MS1 run on Ni1 Sc3 Zn2 [#12], Pt atom occupying a Ni lattice site (Pt_Ni), 1-in-4 replacement (remark: doubtful: it includes the strain energy of another functional's geometry) finished: ΔE_sub = -1.89 eV
PBEsol run on Al1 As2 Ga4 P3 [#160], Si atom occupying a Ga lattice site (Si_Ga) (site 1 of 4), 1-in-16 replacement finished: ΔE_sub = 1.22 eV
LDA run on BC8 Si, Cd substitutional (Cd_Si), 1-in-64 replacement (remark: doubtful: it includes the strain energy of another functional's geometry) finished: ΔE_sub = 1.06 eV
HSE06 run on Mg1 O2 [#205], Ag atom occupying a Mg lattice site (Ag_Mg), 1-in-16 replacement (remark: doubtful: it includes the strain energy of another functional's geometry) finished: ΔE_sub = 6.95 eV
PBEsol run on Sn2Si2Ge3 [Cm], In substituting for Sn (site 2 of 4), 1 in 12 finished: ΔE_sub = 0.31 eV
r2SCAN run on In2 Se6 Zn3 [#146], Pb atom occupying an In lattice site (Pb_In) (site 2 of 2), 1-in-6 replacement finished: ΔE_sub = 1.51 eV
mBEEF run on rhombohedral perovskite LaAlO3, Hf atom occupying an Al lattice site (Hf_Al), 1-in-8 replacement (remark: doubtful: it includes the strain energy of another functional's geometry) finished: ΔE_sub = 1.76 eV
HSE06 run on Mo1 Nb2 Se2 Te4 [#156], Sb atom occupying a Te lattice site (Sb_Te) (site 3 of 4), 1-in-16 replacement (remark: doubtful: it includes the strain energy of another functional's geometry) finished: ΔE_sub = 0.88 eV
PBEsol run on O7 Si2 V2 [#12], Ga atom occupying a Si lattice site (Ga_Si), 1-in-6 replacement finished: ΔE_sub = 2.21 eV
HSE06 run on Ni2 Si2 Zr1 [#139], Ta atom occupying a Zr lattice site (Ta_Zr), 1-in-5 replacement finished: ΔE_sub = 1.62 eV
r2SCAN+rVV10 run on Os1 Si2 [#64], Rh atom occupying an Os lattice site (Rh_Os) (site 2 of 2), 1-in-8 replacement (remark: doubtful: it includes the strain energy of another functional's geometry) finished: ΔE_sub = 0.62 eV
r2SCAN run on ZnAlNO [Pca21], C substituting for N, 1 in 8 finished: ΔE_sub = 4.62 eV